Calculated properties

ZrRuAl (Cmcm), neutral ruthenium vacancy defect, 36-atom cell, from the pure elements by r²SCAN-L (remark: doubtful: it includes the strain energy of another functional's geometry) => energy of formation 2.25 eV
AgCu2VSe4 (P-42m), neutral Ag-on-V antisite, 32-atom cell, from the pure elements by optB88-vdW (remark: doubtful: it includes the strain energy of another functional's geometry) => energy of formation 4.32 eV